Calculated properties

[r2SCAN+D3(BJ)-ATM] Cs₂KAc₃Te₆ [C2/m, No. 12] (remark: doubtful: it includes the strain energy of another functional's geometry): formation energy referenced to the R-3m phases of CsAcTe₂ and KAcTe₂ = 11.59 meV atom⁻¹
[GGA-PBEsol] MgLa₂Y [P4mm, No. 99] (remark: without LO-TO splitting): highest Γ-point phonon frequency = 205 cm^-1